First-principles data

Within PBEsol on HSE06 geometries, Be on C's site next to a vacancy of C in C [Fd-3m] (charge -3, spin 1/2, about Cs symmetry, nucleus: Be with 3 C at 1.78 to 1.82 Å, part of the defect, 2.2 Å from the atom with the most spin) (remark: not a gapped ground state in this method) is found to have an isotropic hyperfine coupling constant for ⁹Be of 3.80 MHz, an axial component b of the beryllium-9 hyperfine tensor (A∥ = A_iso + 2b) of 0.48 MHz, a beryllium-9 nuclear quadrupole coupling constant (NQCC) of 0.39 MHz and a spin-up minus spin-down electron count in the atom's Voronoi cell of 0.011 electrons.